DFT results

Q: What does r2SCAN+rVV10 give for Cr2InAs3 in Pmn21?
A: The density is 6.13 g/cc, the signed distance to the hull of all other phases (positive above) is 93 meV atom⁻¹, the cohesive energy per atom is 3.52 eV/atom and the total density of states (TDOS) at EF is 0.15 per eV per atom.

Q: What does r2SCAN+rVV10 give for BeCN2 in P63cm?
A: The E_form is -0.65 eV/atom.